formula; space group; method; computed band gap [eV]
ZrHfSi4; Pmma, #51; GGA-PBE; 0.00